## Zn₂LaSrSi₂ in #164, +0.75% biaxial strain in the (0001) plane
HSE results
near-Fermi-level density of states (DOS, window half-width ≈ 0.2 eV): 0.317 states/eV per atom

## AgPd₂Eu₂ in #15
HSE12 results
near-Fermi-level density of states (DOS, window half-width ≈ 0.2 eV): 0.262 states/eV per atom
spin polarization near the Fermi level: 21.73 %
largest on-site spin moment: 6.994 μ_B

## In₃B₂P₅ in #123
HSE results
near-Fermi-level density of states (DOS, window half-width ≈ 0.2 eV): 0.281 states/eV per atom

## WSiC2 in P63mc, on the lattice of TiSiC2
GGA-PBEsol results
near-Fermi-level density of states (DOS, window half-width ≈ 0.2 eV): 0.558 states/eV per atom

## MgWCo4Ga2 in P4/mmm
GGA-PBEsol results
near-Fermi-level density of states (DOS, window half-width ≈ 0.2 eV): 0.520 states/eV per atom
spin polarization near the Fermi level: 63.22 %
largest on-site spin moment: 0.567 μ_B

## NiRhF6 in P312
TPSS results
near-Fermi-level density of states (DOS, window half-width ≈ 0.2 eV): 0.620 states/eV per atom
spin polarization near the Fermi level: -72.42 %
largest on-site spin moment: 1.762 μ_B

## CuRhLu₂Ge₄ in #38
vdW-DF2 results
near-Fermi-level density of states (DOS, window half-width ≈ 0.2 eV): 0.301 states/eV per atom

## GaZnRuIr in #216
WC results
near-Fermi-level density of states (DOS, window half-width ≈ 0.2 eV): 0.944 states/eV per atom
average electron speed at the Fermi level: 4.309 10⁵ m/s

## FeB-type TiSi, +3.6% shear strain between [001] and [100]
GGA-PBEsol results
near-Fermi-level density of states (DOS, window half-width ≈ 0.2 eV): 0.305 states/eV per atom
strain energy: 6.017 meV per atom
shearing stress: 3.663 GPa

## Cr2Rh3 in I4/mmm, +2.25% shear strain between [110] and [001]
LDA results
near-Fermi-level density of states (DOS, window half-width ≈ 0.2 eV): 1.014 states/eV per atom

## Mo₃Se₂S₂ in #12
GGA-PBEsol results
near-Fermi-level density of states (DOS, window half-width ≈ 0.2 eV): 0.674 states/eV per atom

## TaWMoS6 in Cm, +1% biaxial strain in the (001) plane
r2SCAN+D3(BJ) results
near-Fermi-level density of states (DOS, window half-width ≈ 0.2 eV): 0.285 states/eV per atom
strain energy: 1.398 meV per atom
average in-plane stress (σxx + σyy)/2 (tensile > 0): 1.375 GPa